{"formula": "cubic ordered CdSe₀.₇₅S₀.₂₅", "sg": "No. 215", "xc": "PBEsol", "highest zone-centre vibration of the computed cell [cm⁻¹]": 256.3, "energy of mixing from CdS and CdSe in the F-43m structure [meV/atom]": 4.231}
{"formula": "ZrS2Br2", "case": "neutral S vacancy (site 1 of 2) in a sheet, 30-atom cell, from the pure elements", "xc": "PBEsol", "formation energy [eV]": 0.5}
{"formula": "monoclinic silicon(IV) sulfide (SiS₂)", "sg": "No. 14", "case": "Bi incorporated on the S sublattice (site 2 of 2), 1 out of 24", "xc": "LDA", "remark": "doubtful", "calculated widest gap near the Fermi level [eV]": 1.050}
{"formula": "tetragonal MgB₂S₄", "sg": "No. 87", "case": "(101) face, film thickness 12.3 Å", "xc": "r²SCAN", "surface energy [J/m2]": 0.3}
{"formula": "rhombohedral ordered NiTe₀.₅Se₁.₅", "sg": "No. 166", "case": "2D form, 2 layers thick", "xc": "PBEsol+DMFT", "largest lasting moment of a d shell in the paramagnet [μB]": 0.087, "largest instantaneous moment of a d shell [μB]": 1.101, "mass enhancement of the quasiparticles": 1.112}
{"formula": "trigonal ZnMg₅O₆", "sg": "No. 164", "case": "Hg incorporated on the Zn sublattice, 1 out of 4", "xc": "r²SCAN", "remark": "doubtful", "substitution energy [eV]": 4.0}
{"formula": "ScHfN", "sg": "P3m1", "case": "neutral Hf vacancy, 27-atom cell", "xc": "r2SCAN+SOC", "density of states within about 0.4 eV of the Fermi level [states/eV per atom]": 0.659}
{"formula": "SrInP", "sg": "P4/nmm", "case": "(100) surface, 6.4 Å film", "xc": "HSE06", "density of states within about 0.2 eV of the Fermi level [states/eV per atom]": 0.179}
{"formula": "polar orthorhombic zirconium oxide", "case": "(110) face, film thickness 3.6 Å", "xc": "PBEsol", "ionization potential [eV]": 5.9}
{"formula": "tetragonal ordered Cs₀.₅Rb₀.₅LiSe", "sg": "No. 99", "case": "neutral missing Se atom (site 1 of 2), 48-atom host supercell", "xc": "DD-RSH-CAM+SOC", "calculated widest gap near the Fermi level [eV]": 2.233, "calculated gap between filled and empty levels [eV]": 1.962}
{"formula": "orthorhombic AuLa", "sg": "No. 62", "case": "(001) face, film thickness 11.8 Å", "xc": "r²SCAN", "mean distance to the nearest neighbour [Å]": 3.044, "distance between the film's outermost nuclei [Å]": 10.57, "shortest distance between two atoms [Å]": 2.967}
{"formula": "trigonal ordered Sn₀.₀₆₂₅Si₀.₉₃₇₅", "sg": "No. 156", "xc": "GFN1-xTB (tight binding)", "density of states within about 0.4 eV of the Fermi level [states/eV per atom]": 0.131}
{"formula": "orthorhombic Pd₂PtFe₃", "sg": "No. 47", "case": "neutral Pt antisite on the Fe site (next to 4 Fe and 8 Pd), 36-site supercell, all Δμ = 0 relative to the elemental phases", "xc": "r²SCAN", "formation energy [eV]": -0.2}
{"formula": "monoclinic CdAg₄Ge₂S₇", "sg": "No. 9", "case": "Cl incorporated on the S sublattice (site 6 of 7), 1 out of 14", "xc": "r2SCAN+rVV10", "substitution energy [eV]": 0.2}
{"formula": "TiSc₄As₅", "case": "slab cut parallel to the (100) plane, parent-cubic {310} orientation, thickness of about 8 Å, with replacement of the outermost scandium by lutetium", "xc": "PBEsol", "density of states within about 0.2 eV of the Fermi level [states/eV per atom]": 0.395}
{"formula": "AlB2-type titanium diboride", "case": "Ca incorporated on the Ti sublattice, 1 out of 8", "xc": "r2SCAN+SOC", "density of states within about 0.4 eV of the Fermi level [states/eV per atom]": 0.170}